Calculations on Ga2TeSe4 (I4/m) with PET-OMAD-S (machine-learned potential) yield a volume of 25 Å³ per atom. Calculations on B1 BaO with HSE06 yield a volume of 21 Å³ per atom. With PBEsol, we obtain for Y4Cd4AlGa3 (Imm2) a volume of 22 Å³ per atom. With PBEsol, we obtain for PtZn3 intermetallic (I4/mmm) a volume of 14 Å³ per atom. Calculations on NaLi3O4 (Cm) with r2SCAN yield a volume of 10 Å³ per atom. Calculations on Ca3ScNBiSb (C2/c) with PBEsol yield a volume of 24 Å³ per atom. With PBEsol, we obtain for ordered Sr0.5Ca2.5Sn5 (Amm2) a volume of 28 Å³ per atom. Calculations on Hf2ZrCN2 (Immm) with PBEsol yield a volume of 12 Å³ per atom. With rev-vdW-DF2, we obtain for aluminum sulfide (AlS) (C2/m) a volume of 22 Å³ per atom. Calculations on 1T-ZrS2 (P-3m1) with LDA yield a volume of 21 Å³ per atom. With PBEsol, we obtain for RbClF6 (R-3) a volume of 16 Å³ per atom. Calculations on Sr3Au2Sn2Pb2 intermetallic (Cm) with SOGGA yield a volume of 28 Å³ per atom. With r2SCAN, we obtain for ordered Ta0.25Nb0.75Cr2 (P-4m2) a volume of 14 Å³ per atom. Calculations on Y2ZnAl (P4/mmm) with r2SCAN yield a volume of 23 Å³ per atom. Calculations on MgNi3 (P63/mmc) with PBEsol yield a volume of 12 Å³ per atom. With PBEsol, we obtain for ScInBiO2 (I4mm) a volume of 18 Å³ per atom.